Crystal & Space group & Functional & Remark & Result \\
\hline
rhombohedral Mg$_{3}$Cd$_{4}$S$_{5}$Se$_{2}$ & #160 & DFT-PBEsol & - & hole mass (harmonic mean over directions) 0.480 m_e; shear modulus (Hill average) 16.63 GPa; Young's modulus (Hill average) 45.42 GPa; elastic constant C11 80.80 GPa; elastic constant C12 48.65 GPa \\
CaAl2S4 & P-42m & DFT-PBEsol & doubtful & hole mass (harmonic mean over directions) 1.102 m_e \\
CsNaCdS2 & P3m1 & DFT-r2SCAN & doubtful & hole mass (harmonic mean over directions) 1.062 m_e \\
K2Tl2SeS3 & Fmm2 & DFT-r2SCAN & - & hole mass (harmonic mean over directions) 1.026 m_e; highest zone-centre vibration of the computed cell 290.8 cm⁻¹; energy of mixing from KTlSe2 and KTlS2 in the I4/mcm structure 3.998 meV/atom \\
BeGa2Te3Se & P1 & OFR2 & - & hole mass (harmonic mean over directions) 0.270 m_e \\
hexagonal AuCuGa$_{2}$O$_{4}$ & #187 & DFT-r2SCAN & - & hole mass (harmonic mean over directions) 0.470 m_e \\
trigonal Al$_{3}$As$_{2}$Sb & #156 & DFT (LDA) & - & hole mass (harmonic mean over directions) 0.232 m_e \\
hexagonal Sr$_{2}$CaI$_{6}$ & #189 & DFT (LDA) & doubtful & hole mass (harmonic mean over directions) 0.737 m_e \\
calcium silicofluoride & Fm$\bar{3}$m, no. 225 & r²SCAN+rVV10+SOC & doubtful & hole mass (harmonic mean over directions) 4.773 m_e \\
rhombohedral Tl$_{2}$SrPbBr$_{6}$ & #146 & DFT-PBEsol & doubtful & hole mass (harmonic mean over directions) 1.774 m_e \\
tetragonal Ga$_{5}$PAs$_{4}$ & #82 & DFT-r2SCAN & - & hole mass (harmonic mean over directions) 0.144 m_e \\
hexagonal FrLuTe$_{2}$ & #194 & DFT-r2SCAN & - & hole mass (harmonic mean over directions) 0.411 m_e \\
Ca2Al2S2Se3 & P-3m1 & r²SCAN+D3(BJ) & - & hole mass (harmonic mean over directions) 0.680 m_e \\
hexagonal AuRhO$_{2}$ & #194 & DFT-HSE06 & doubtful & hole mass (harmonic mean over directions) 1.980 m_e \\
monoclinic MgZn$_{2}$CdS$_{2}$Se$_{2}$ & #6 & SCAN+rVV10 & - & hole mass (harmonic mean over directions) 0.398 m_e; energy of mixing from MgCd3S2Se2 and MgZn3S2Se2 in the Pm structure -1.047 meV/atom \\
hexagonal Pb$_{4}$Ta$_{2}$O$_{9}$ & #176 & r²SCAN+rVV10 & doubtful & hole mass (harmonic mean over directions) 1.113 m_e \\